DFT results

Compound  Functional  E − E_initial [eV]
Si: silicon with 1 C added and 3 Si removed, in charge state −2, structure a87038  DFT (r2SCAN)  -0.56